Calculated properties

r2SCAN meta-GGA gives Rb₂Ga₃ (I4/mmm) a minimum Ga–Ga interatomic distance of 2.55 Å, a minimum Rb–Rb interatomic distance of 3.41 Å and a Rb–Ga nearest-neighbor distance of 3.59 Å.
r2SCAN meta-GGA predicts that RaRhIrO₆ (P312) has an Ir–O nearest-neighbor distance of 1.93 Å, a Rh–O nearest-neighbor distance of 1.96 Å and a Ra–O nearest-neighbor distance of 2.76 Å.
r2SCAN meta-GGA predicts that Zr₆SnBi₂ (P6̄2m) has a Zr–Sn nearest-neighbor distance of 2.82 Å and a Zr–Bi nearest-neighbor distance of 2.96 Å.
r²SCAN+U gives cyanochroite (K₂Cu(SO₄)₂·6H₂O) a H–O nearest-neighbor distance of 0.98 Å, a S–O nearest-neighbor distance of 1.47 Å, a Cu–O nearest-neighbor distance of 1.93 Å and a K–O nearest-neighbor distance of 2.77 Å.
r2SCAN meta-GGA predicts that Y₂FeGa₃ (P6₃/mmc) has a Fe–Ga nearest-neighbor distance of 2.65 Å and an Y–Ga nearest-neighbor distance of 3.08 Å.
r2SCAN meta-GGA gives Ta₃As (C2/c) a Ta–As nearest-neighbor distance of 2.61 Å.
r2SCAN meta-GGA predicts that NiRhIrPt (P4mm) has a Ni–Ir nearest-neighbor distance of 2.57 Å, a Ni–Pt nearest-neighbor distance of 2.62 Å and a Rh–Ir nearest-neighbor distance of 2.66 Å.
r2SCAN meta-GGA gives LaY₂AlN (P4/mmm) an Y–N nearest-neighbor distance of 2.41 Å, a La–N nearest-neighbor distance of 2.52 Å and a La–Al nearest-neighbor distance of 3.41 Å.